Computed values

harmonic transition-state theory on rev-vdW-DF2 predicts that N(CH3)2(ads) → CH3NCH2(ads) + H(ads) on Si-terminated tetragonal MoSi2(112) (remark: this method missed its lab check on barriers) has a log10 k_fwd (s⁻¹) at 200 °C of 1.5, a log10 k_fwd (s⁻¹) at 300 °C of 3.4, a log10 k_fwd (s⁻¹) at 400 °C of 4.7 and a log10 of the reverse rate constant in s⁻¹ at 300 °C, per site at unit coverages of 6.4.
harmonic transition-state theory on RPBE//rev-vdW-DF2 gives CH2CHCHCHO* + O* → CH2CHCHCO* + OH* on Ru(0001) a common logarithm of the rate constant of the forward reaction in s⁻¹ per site, at 200 °C and unit coverages of -1.2, a common logarithm of the rate constant of the forward reaction in s⁻¹ per site, at 300 °C and unit coverages of 1.3, a common logarithm of the rate constant of the forward reaction in s⁻¹ per site, at 400 °C and unit coverages of 3.1 and a log10 of the reverse rate constant in s⁻¹ at 300 °C, per site at unit coverages of 4.0.
harmonic transition-state theory on rev-vdW-DF2 gives CH2NH_ads → CH2N_ads + H_ads on silicon-terminated TiSi2(111) with the C54 structure (remark: this method missed its lab check on barriers) a log10 k_fwd (s⁻¹) at 200 °C of 1.6, a log10 k_fwd (s⁻¹) at 300 °C of 3.6, a log10 k_fwd (s⁻¹) at 400 °C of 5.1, a log10 of the reverse rate constant in s⁻¹ at 300 °C, per site at unit coverages of 4.7 and a log₁₀ of the surface reaction probability per collision from the gas phase at 300 °C of -0.1.
harmonic transition-state theory on RPBE//rev-vdW-DF2 gives the elementary step *Al(CH3CH(CH3)O)(C2H5) → *Al(CH3CH(CH3)O) + *C2H5 on Al3Ti(110) (Al termination) a log10 k_fwd (s⁻¹) at 200 °C of 5.2, a log10 k_fwd (s⁻¹) at 300 °C of 6.6, a log10 k_fwd (s⁻¹) at 400 °C of 7.6 and a log10 of the reverse rate constant in s⁻¹ at 300 °C, per site at unit coverages of 11.4.
harmonic transition-state theory on RPBE//rev-vdW-DF2 predicts that the reaction EtCpH* → (EtCp)* + H* on Si-terminated CoSi2(111) (EtCpH: 1-ethylcyclopentadiene) (remark: the reactant is unbound in this method, so this means little) has a log10 k_fwd (s⁻¹) at 200 °C of 11.1, a log10 k_fwd (s⁻¹) at 300 °C of 11.8 and a log10 k_fwd (s⁻¹) at 400 °C of 12.3.
harmonic transition-state theory on r²SCAN+rVV10//rev-vdW-DF2 gives the reaction CH3* + O* → CH2* + OH* on Rh(111) (remark: the same calculation in rev-vdW-DF2 missed its lab check on barriers; the slab's lower magnetic state isn't used) a common logarithm of the rate constant of the forward reaction in s⁻¹ per site, at 200 °C and unit coverages of -0.4, a common logarithm of the rate constant of the forward reaction in s⁻¹ per site, at 300 °C and unit coverages of 2.0, a common logarithm of the rate constant of the forward reaction in s⁻¹ per site, at 400 °C and unit coverages of 3.7 and a log10 of the reverse rate constant in s⁻¹ at 300 °C, per site at unit coverages of 2.2.
harmonic transition-state theory on rev-vdW-DF2 predicts that the reaction MoH2(EtCp)2* + H* → MoH2(EtCp)* + EtCpH* on Mo(110) (EtCpH: 1-ethylcyclopentadiene) (remark: this method missed its lab check on barriers; a much lower path may exist; only an estimate, as no saddle converged) has a common logarithm of the rate constant of the forward reaction in s⁻¹ per site, at 200 °C and unit coverages of -12.9, a common logarithm of the rate constant of the forward reaction in s⁻¹ per site, at 300 °C and unit coverages of -8.3, a common logarithm of the rate constant of the forward reaction in s⁻¹ per site, at 400 °C and unit coverages of -5.0 and a log10 of the reverse rate constant in s⁻¹ at 300 °C, per site at unit coverages of -4.2.
harmonic transition-state theory on rev-vdW-DF2 predicts that the reaction IrF* → Ir* + F* on Ir(211) precovered with 7.3 CO per nm² (slab cell with a surface area of 1.09 nm²) (remark: this method missed its lab check on clean surfaces' barriers; the layer rearranges into a higher form than its reference, and a lower one may exist; the layer has a lower arrangement that the search missed) has a log10 k_fwd (s⁻¹) at 200 °C of 3.2, a log10 k_fwd (s⁻¹) at 300 °C of 4.8 and a log10 k_fwd (s⁻¹) at 400 °C of 5.8.
harmonic transition-state theory on r²SCAN+rVV10//rev-vdW-DF2 gives the dissociation of Si3H8* into SiH3SiH2* and SiH3* on the Ni/Si-terminated NiSi(111) surface precovered with 2.6 Si atoms per nm² (slab cell with a surface area of 1.16 nm²) (remark: the same calculation in rev-vdW-DF2 missed its lab check on clean surfaces' barriers; DFT didn't follow the whole path) a log10 k_fwd (s⁻¹) at 200 °C of 5.4, a log10 k_fwd (s⁻¹) at 300 °C of 6.3, a log10 k_fwd (s⁻¹) at 400 °C of 7.0, a log10 of the reverse rate constant in s⁻¹ at 300 °C, per site at unit coverages of -3.4 and a log₁₀ of the surface reaction probability per collision from the gas phase at 300 °C of -6.0.
harmonic transition-state theory on r²SCAN+rVV10//rev-vdW-DF2 gives *SiBr3I → *SiBr2I + *Br on NbSi2(10-12) (Si-terminated) (remark: the same calculation in rev-vdW-DF2 missed its lab check on barriers; only an estimate, as no saddle converged) a log10 k_fwd (s⁻¹) at 200 °C of 8.0, a log10 k_fwd (s⁻¹) at 300 °C of 8.8, a log10 k_fwd (s⁻¹) at 400 °C of 9.4, a log10 of the reverse rate constant in s⁻¹ at 300 °C, per site at unit coverages of -5.0 and a log₁₀ of the surface reaction probability per collision from the gas phase at 300 °C of -3.0.
harmonic transition-state theory on RPBE//rev-vdW-DF2 predicts that the surface reaction H2O* + I* → HI* + OH* on the Si-terminated TaSi2(10-12) surface (remark: the surface itself rearranges) has a common logarithm of the rate constant of the forward reaction in s⁻¹ per site, at 200 °C and unit coverages of 4.6, a common logarithm of the rate constant of the forward reaction in s⁻¹ per site, at 300 °C and unit coverages of 5.9 and a common logarithm of the rate constant of the forward reaction in s⁻¹ per site, at 400 °C and unit coverages of 6.8.
harmonic transition-state theory on rev-vdW-DF2 gives the reaction CCCC* → 2 C2* on Al-terminated θ-CuAl2(001) (remark: this method missed its lab check on barriers; the surface itself rearranges) a log10 k_fwd (s⁻¹) at 200 °C of 1.2, a log10 k_fwd (s⁻¹) at 300 °C of 3.3, a log10 k_fwd (s⁻¹) at 400 °C of 4.8 and a log10 of the reverse rate constant in s⁻¹ at 300 °C, per site at unit coverages of 3.4.
harmonic transition-state theory on optB88-vdW//rev-vdW-DF2 predicts that CHCHCHC(ads) → CHCHCC(ads) + H(ads) on IrAl(110) with mixed Al/Ir termination (remark: the same calculation in rev-vdW-DF2 missed its lab check on barriers) has a log10 k_fwd (s⁻¹) at 200 °C of 1.0, a log10 k_fwd (s⁻¹) at 300 °C of 3.1, a log10 k_fwd (s⁻¹) at 400 °C of 4.6 and a log10 of the reverse rate constant in s⁻¹ at 300 °C, per site at unit coverages of 2.2.
harmonic transition-state theory on r²SCAN+rVV10//rev-vdW-DF2 predicts that the reaction NH3* + Cl* → NH2* + HCl* on Si-terminated ZrSi2(021) (axes c < a < b) (remark: the same calculation in rev-vdW-DF2 missed its lab check on barriers) has a common logarithm of the rate constant of the forward reaction in s⁻¹ per site, at 200 °C and unit coverages of 0.4, a common logarithm of the rate constant of the forward reaction in s⁻¹ per site, at 300 °C and unit coverages of 2.5, a common logarithm of the rate constant of the forward reaction in s⁻¹ per site, at 400 °C and unit coverages of 4.0 and a log10 of the reverse rate constant in s⁻¹ at 300 °C, per site at unit coverages of 9.5.
harmonic transition-state theory on RPBE//rev-vdW-DF2 gives the reaction tmeda* + O* → CH3N(CH3)CH2CHN(CH3)CH3* + OH* on Co(0001) (tmeda: tetramethylethylenediamine) (remark: a lower path, on which other bonds change too, may exist) a common logarithm of the rate constant of the forward reaction in s⁻¹ per site, at 200 °C and unit coverages of -3.0, a common logarithm of the rate constant of the forward reaction in s⁻¹ per site, at 300 °C and unit coverages of -0.2, a common logarithm of the rate constant of the forward reaction in s⁻¹ per site, at 400 °C and unit coverages of 1.7 and a log10 of the reverse rate constant in s⁻¹ at 300 °C, per site at unit coverages of 1.3.
harmonic transition-state theory on rev-vdW-DF2 predicts that the reaction Ni(Me-amd)* + H* → Ni* + HMe-amd* on Ni(111) (HMe-amd: N,N'-dimethylacetamidine, Me-amd: N,N'-dimethylacetamidinate) (remark: this method missed its lab check on barriers) has a common logarithm of the rate constant of the forward reaction in s⁻¹ per site, at 200 °C and unit coverages of 1.4, a common logarithm of the rate constant of the forward reaction in s⁻¹ per site, at 300 °C and unit coverages of 3.6, a common logarithm of the rate constant of the forward reaction in s⁻¹ per site, at 400 °C and unit coverages of 5.2 and a log10 of the reverse rate constant in s⁻¹ at 300 °C, per site at unit coverages of 9.5.